DFT results

According to CCSD(T)//ωB97X-D3(BJ), the appearance of O⁺ from gaseous OAc under electron impact (co-products: CH3CO + 2 e⁻) (parent molecule: the neutral radical of the acetato ligand) (remark: not checked against measurements) has a thermochemical onset at 0 K of 17.81 eV.
According to r2SCAN+rVV10, the etch step (*Ge)2(*SiCl)SiCl + HCl(g) → (*Ge)(*SiCl)SiCl2 + *GeH (HCl breaking the Si-Ge back bond; Ge in place of two of the site's Si neighbours) on Cl-Si(100) surface (2×1, 1 Cl on each dimer atom) (1.18 nm² cell) (remark: this method missed its lab check on barriers) has a forward barrier from the adsorbed state of 1.69 eV, an E(TS) − E(separated reactants) of 1.52 eV, a back-reaction barrier of 1.28 eV and an Ea,overall (largest value of later-state energy minus earlier-state energy) of 1.69 eV.
According to RPA+rSE@PBEsol//r2SCAN+rVV10, aniline adsorbed on a free monolayer of MoS2 (coverage 0.72 per nm², intact) (remark: not checked against measurements) has an adsorption energy E_ads (negative = exothermic) of -0.64 eV.
According to scalar-relativistic CCSD(T), a free pair of neutral calcium and xenon atoms (lowest electronic state found, relative to the separate atoms) (remark: not checked against measurements) has an interaction energy ΔE_int at 2.2 Å of 4.484 eV, an interaction energy ΔE_int at 2.4 Å of 2.489 eV, an interaction energy ΔE_int at 2.6 Å of 1.430 eV, an interaction energy ΔE_int at 2.8 Å of 0.864 eV, an interaction energy ΔE_int at 3 Å of 0.551 eV and an interaction energy ΔE_int at 3.25 Å of 0.331 eV.
At the HSE06 ΔSCF level, a Si atom (bonded to 3 O at 1.61 to 1.62 Å and 1 S at 2.10 Å; bonded to the added S; 1.7 Å into the amorphous SiO2 from the interface) at an N dangling bond (backed by two Si) with S in place of the N (charge 0; 2.1 Å into the amorphous SiO2 from the interface) in a stack of SiO2/Si(001) system with nitrogen incorporation (remark: atoms' shifts narrowly missed their lab check; one small model of the interface; the frozen core made Si's shifts 12% too large in test molecules) shows a ΔEB(Si 2p) relative to the same atom in the defect-free system of 0.09 eV.
At the rev-vdW-DF2 level, Co(acac) adsorbed on Si-terminated CoSi2(111) (acac: acetylacetonate) shows a shortest interfacial Co–Si bond, adsorbate Co to surface Si of 2.35 Å, a shortest adsorbate-surface Co-Co bond length of 2.64 Å, a shortest interfacial C–Si bond, adsorbate C to surface Si of 2.42 Å, a shortest interfacial O–Si bond, adsorbate O to surface Si of 1.71 Å, a maximum Co-C bond length within the adsorbate of 2.12 Å and a longest C–C bond in the adsorbed species of 1.50 Å.
At the LAK on r2SCAN geometries level, an H atom (neighbours In at 1.77 Å (which has 4 O), Ga at 1.95 Å (4 O); nearest O at 2.37 and 2.55 Å) at an O vacancy holding two H (charge 0; as two H on metals; the missing O was bonded to 3 In; nearest metals In at 2.1 Å, In at 2.1 Å, In at 2.1 Å, Ga at 3.2 Å and Zn at 3.7 Å) in amorphous indium gallium zinc oxide with an atomic ratio of In:Ga:Zn = 1:2:1 (remark: such values missed their lab check, which had only other elements; a learned potential made the glass) shows a nuclear quadrupole coupling constant C_Q of ²H of 0.051 MHz and an electric field gradient asymmetry parameter of 0.48.
According to scalar-relativistic r2SCAN, a pair of neutral Cr atoms in vacuum (lowest electronic state found, the interaction energy over the bare nuclei's repulsion) (remark: not checked against measurements) has a screening function at r = 1.8 Å of -8.72e-05.
At the r2SCAN+rVV10 level, (cyclopentadienyl)tris(dimethylamido)hafnium adsorbed on a full inhibitor layer of butanal (bound by butanal → C4H8O*; 0.9 per nm²) on amorphous Si3N4 surface with 4.3 NH2 nm⁻² and 4.3 NH nm⁻² (1.16 nm² cell) (remark: one patch of a glass that a learned potential made; the slab has a lower form) shows a shortest distance from the molecule's Hf to the surface's H of 3.24 Å, a height of the precursor Hf atom above the topmost heavy atom of the undisturbed layer of -1.4 Å and a total Bader charge of the adsorbed molecule of -0.01 e.
At the DFT (LDA) level, the P21/c monoclinic phase of ZrO2 with Sc dopants on 6.25% of cation sites and V co-dopants on 6.25% (stress-free, one quasi-random Zr28Sc2V2O64 cell) shows a mean static relative permittivity at constant strain of 23.4, a smallest eigenvalue of the static εr tensor at zero strain change of 16.8, an ε2^S (static, ε1^S ≤ ε2^S ≤ ε3^S, principal values) of 24.8 and a highest principal component of the static clamped-strain permittivity of 28.6.
According to DD-RSH-CAM, a tungsten interstitial defect (W_i) in c-BN (remark: a lower state may be missing; this method missed its lab check) has an upper limit of the stable charge-state range of 3 e and a lowest thermodynamically stable charge state of -2 e.
At the optB88-vdW//rev-vdW-DF2 level, the reaction Al(CH3CH(CH2)CH3)3F* → Al(CH3CH(CH2)CH3)2F* + CH3CH(CH2)CH3* on Al/Rh-terminated RhAl(110) (remark: this method puts whole depositions too far uphill) shows a ΔrE for separately adsorbed species of -0.55 eV.
According to TASK, an O vacancy near the interface of SiO2 on Si3N4 (4.1 Å into the amorphous SiO2 from interface 2, at a site bonded to 2 Si) (remark: one site in one model; shallow levels aren't counted; includes a wider rearrangement of the stack) has a thermodynamically stable charge state with EF at the valence band maximum of amorphous Si3N4 of 2 e and a q(EF = E_CBM), a-Si3N4 of -2 e.
At the DFT-r2SCAN level, N_O in amorphous In-Ga-Zn-O (In:Ga:Zn = 2:3:1) (at an O site originally bonded to Ga at 1.95 Å, Ga at 2.12 Å, In at 2.13 Å, In at 2.30 Å) (remark: a learned potential made the glass; not checked against measurements, and a related check on crystals missed; one site in one model) shows a trap level Et − Ev (+1/-1) of 0.65 eV.
At the RPBE on r2SCAN+rVV10 geometries level, Pt adatom on free-standing 1H-MoS2 monolayer with a MoS_6 vacancy, one Mo removed with all six nearest S (remark: the same calculation in r2SCAN+rVV10 missed its lab check; the empty opening is metastable) shows a binding strength at the deepest site, measured from the isolated atom (positive if bound) of 7.02 eV and an energy of the lowest-energy site referenced to the adatom on the pristine sheet of -4.88 eV.
At the ωB97M-V//ωB97X-D3(BJ) level, the gas-phase dissociation Rh(allyl)2 → Rh(allyl) + allyl (remark: not checked against measurements) shows a ΔE_diss(0 K) of 2.50 eV.
At the DFT-PBEsol level, P42/nmc-phase ZrO2 whose cation sites are 6.25% Al and whose O sites are 1.56% vacant, the vacancies compensating the dopant (clamped to the polar phase's (001) plane at -3% biaxial strain, in its own lowest orientation, one quasi-random Zr30Al2O63 cell) (remark: the same calculation in r2SCAN+rVV10 missed its lab check) shows a mean static relative permittivity at constant strain of 37.8, an out-of-plane static dielectric constant at fixed strain, with the fourfold axis along the film normal of 19.8, a smallest eigenvalue of the static εr tensor at zero strain change of 19.8, an ε2^S (static, ε1^S ≤ ε2^S ≤ ε3^S, principal values) of 39.9 and a highest principal component of the static clamped-strain permittivity of 53.6.
According to DFT-r2SCAN, interstitial F at the threading edge (a-type) dislocation in GaN (space group P63mc) (Burgers vector 1/3⟨11-20⟩, line along [0001], glide plane (1-100), core structure: 5/7 ring, one defect per 10.4 Å of line) (remark: this method missed its lab check in Si) has a defect–dislocation interaction energy, attraction counted as positive, Fermi energy 1.14 eV above the valence band edge of 4.10 eV and a defect–dislocation interaction energy, attraction counted as positive, Fermi energy 1.99 eV above the valence band edge of 3.17 eV.
At the DFT-r2SCAN level, an O atom (bonded to 2 In and 1 Zn; to 2 In and 2 Zn without the defect; 1.55 Å from the defect) at interstitial H (charge -1; as a hydroxyl; nearest metals Zn at 2.3 Å, Zn at 2.4 Å, Zn at 2.5 Å, In at 2.8 Å and Zn at 3.0 Å) in amorphous InZnO_x (In/Zn = 1/2) (remark: such values missed their lab check; a learned potential made the glass; metals trap two of the electrons, and in HSE06 such forms are almost never as stable as charge +1) shows a ¹⁷O QCC (C_Q) of -3.86 MHz and an electric field gradient asymmetry parameter of 0.62.
According to r2SCAN+rVV10, a 4-atom Ti cluster on monolayer 1T-HfS2 (lowest flat-lying form) has a r_min(Ti-Ti) within the cluster of 2.59 Å, a shortest distance to a surface S atom of 2.30 Å, an overall charge state of the cluster from Bader charge analysis of 4.07 e, a sum of the Hirshfeld spin moments of the cluster atoms of 3.4 μ_B and an adhesion energy relative to the free cluster frozen in its supported geometry (positive = bound) of 11.39 eV.
At the transition-state theory on HSE06-D3(BJ)//r2SCAN+rVV10 level, the reaction O-H* + HfCl4 → O-HfCl3* + HCl at a full inhibitor layer of trimethoxy(phenyl)silane (bound by SiPh(OMe)3 + H* → SiC8H11O2* + CH4O; 2.1 per nm²) on amorphous SiO2 with 4.1 OH per nm² (1.45 nm² cell, gas at 10 Pa) (remark: not checked against measurements; one patch of a glass that a learned potential made; the slab has a lower form; with estimated vibrations) shows a lg(r_net / s⁻¹) per site, competing pathways excluded, T = 150 °C of 4.0, a lg(r_net / s⁻¹) per site, competing pathways excluded, T = 250 °C of 4.1 and a lg(r_net / s⁻¹) per site, competing pathways excluded, T = 350 °C of 3.7.
At the RPBE at r2SCAN's lattice level, a nitrogen dopant on an oxygen site complexed with a nitrogen dopant on an oxygen site (N_O–N_O) in monoclinic HfO2 (space group P2_1/c) (charge +4, at a 3-fold site of O, C1 symmetry, local vibrational mode: the only one, mainly a stretch of N-N) (remark: its lab check passed, but had no case like this) shows a mode frequency (harmonic) of 2138 cm^-1.
At the DFT-PBEsol level, layered hexagonal AlN (constrained planar) with 25% of the cations replaced by Y in complete columns along the c axis (stress-free, Al36Y12N48 cell) (remark: not checked against measurements) shows an energy above the wurtzite phase of 256.2 meV per formula unit.
At the r2SCAN+rVV10 on r2SCAN geometries level, K interstitial in a-GeO2 (charge +1, Fermi level at mid-gap, mean over cells' lowest sites) (remark: not checked against measurements; a learned potential made the glass) shows a formation energy with μ_K = E(bulk K) of -4.11 eV and an E_sol (ref. free K atom) of -5.03 eV.
According to r2SCAN+rVV10, Hf0.5Zr0.5O2:Mg (Pca2₁, 3.12% cation-site substitution, 1.56% of O sites vacant for charge balance) ((111) film at 0% biaxial strain, one quasi-random Zr16Hf15MgO63 cell, uniform polarization reversal through the tetragonal structure) has a cell volume per cation at the saddle point of 33.41 Å^3 and a calculated band-gap energy (at the transition state) of 4.44 eV.
According to DFT-PBEsol, the [-12-10] step on the (10-10) surface of Ru (space group P6_3/mmc) (unreconstructed, terrace ending in a close pair of planes, one layer high, from the vicinal (30-31) surface with terraces 12.7 Å wide, second lowest-energy edge termination in PBEsol, whose least coordinated atom is Ru with 6 neighbours, mean over the Ru atoms with 8 neighbours within 3.15 Å) has an outward relaxation perpendicular to the vicinal surface relative to the bulk-terminated position of -0.11 Å, an average relative bond-length change Δd/d_bulk of -1.4 % and an occupied d-band center relative to the Fermi level of -2.65 eV.
At the r2SCAN molecular dynamics level, the recoil ejection of Ge from the surface of bare Ge(100)-p(2×2) surface with asymmetric dimers (kick 25° from the outward normal at a random open azimuth to the Ge atom, which has 3 Ge-Ge bonds to the surface and is outermost, 1.28 nm² cell at 0 K, one trajectory after a recoil of 6.147 eV) shows a Ge height change z(14.36 fs) − z(0) of 0.51 Å, a Ge height change z(32.57 fs) − z(0) of 1.07 Å, a Ge height change z(52.31 fs) − z(0) of 1.54 Å, a Ge height change z(81.89 fs) − z(0) of 2.05 Å, a Ge height change z(118.94 fs) − z(0) of 2.53 Å and a Ge height change z(172.85 fs) − z(0) of 3.01 Å.
At the ωB97M-V//ωB97X-D3(BJ) level, the gas-phase ion-pair formation e⁻ + SeH(iPr) → Se(iPr)⁺ + H⁻ + e⁻ (remark: not checked against measurements) shows a thermochemical onset at 0 K of 10.95 eV.
According to RPBE on rescaled r2SCAN geometries, a free-standing (111) nanofilm (thickness 0.62 nm) of Cu (space group Fm-3m) (3 atomic layers, with 9 O atoms/nm² adsorbed in an ordered layer on the top face, 300 K, current along [1-21]) (remark: not checked against measurements; functionals differ widely on its moments) has a width-normalised Sharvin conductance GSh/W of 6.90 G₀/nm, a conductance per unit cross-section in the ballistic limit of 0.840 ×10¹⁵ S/m², a (G_bal/A)/(G_bal/A)_bulk of 0.783, a ratio of electrical conductivity to that of the bulk for a common constant relaxation time of 0.416, a relative contribution of the majority spin channel to the total ballistic conductance of 51 % and a G_bal/G_bal,clean along the same crystal direction of 0.751.
According to DFT-HSE06, a carbon dopant on a selenium site (C_Se) in 3R-InSe (on the 3a site with 3 In neighbours at a mean 2.65 Å) (remark: a further charge may be stable) has an upper limit of the stable charge-state range of 0.00 e and a lowest thermodynamically stable charge state of -1 e.
According to LAK on r2SCAN geometries, an O atom (bonded to 2 In and 2 Zn; 3.82 Å from the defect) at interstitial H (charge +1; as a hydroxyl; nearest metals Zn at 2.5 Å, Zn at 2.6 Å, Zn at 2.6 Å, Zn at 2.9 Å and Zn at 3.0 Å) in amorphous In-Ga-Zn oxide (In:Ga:Zn = 1:1:2) (remark: such values missed their lab check; a learned potential made the glass; includes a lasting rearrangement of the glass) has a ¹⁷O QCC (C_Q) of 1.62 MHz.
According to PBE0-D3(BJ)/SMD//B3LYP-D4, the aqueous oxidation of the Ga-As bond of Ga(OH)2(H2O)-AsH2 (a cluster model of GaAs) by H2O2 (4 further explicit waters, etchant at 1 mol/L, multistep oxidation) (remark: this method missed its lab check; includes the metal's uptake of water; the metal may hold too few waters) has a ΔG of the reactant complex vs. separated reactants (25 °C) of -14.3 kJ mol⁻¹, a Gibbs energy of the first transition state relative to the separated reactants (As-O forms, O-O breaks and 2 H transfers, 25 °C) of 75.8 kJ/mol, a Gibbs energy of the first intermediate relative to the separated reactants (with the bond whole and no new group other than water on the metal after the oxidant has split, 25 °C) of -255.3 kJ/mol, a ΔG(separated reactants → TS2) at 25 °C with 2 H transfers in TS2 of -255.5 kJ mol⁻¹, a Gibbs energy of the second intermediate relative to the separated reactants (with the bond whole and no new group other than water on the metal after the oxidant has split, 25 °C) of -279.1 kJ/mol and a Gibbs energy of the third transition state relative to the separated reactants (Ga-O forms and Ga-As breaks, 25 °C) of -263.6 kJ/mol.